Compound; Functional; Remark; Result
Ar(110) [Fm-3m]/InP(110) [F-43m] heterointerface; r2SCAN+rVV10 with HSE06 band edges; -; "ΔEv (Ar relative to InP) -5.57 eV; ΔEc (Ar relative to InP) 3.46 eV"
crystalline WN gate electrode on ZrO₂, interfacial oxygen 4.5 nm⁻²; r2SCAN with HSE06 band edges; "a learned potential made the glass; doubtful"; hole injection barrier 3.443 eV
NbFeSb(110) [F-43m] on top of La₂SiO₅(010) [P2₁/c]; r2SCAN+rVV10; -; "ideal work of separation 1.19 J m⁻²; shortest nearest-neighbour distance across the interface 2.00 Å; interfacial dipole energy 1.27 eV"
LaNi3 on InGaAs2(001); r2SCAN with HSE06 band edges; this method failed its lab check; "electron injection barrier -0.46 eV; hole injection barrier 0.98 eV"